Simulation summary

| formula | space group | method | average distance from Hf to its 16 nearest neighbors [Å] | average distance from V to its 16 nearest neighbors [Å] |
|---|---|---|---|---|
| HfV3Co4Si4 | Pm | r2SCAN meta-GGA | 2.861 | 2.819 |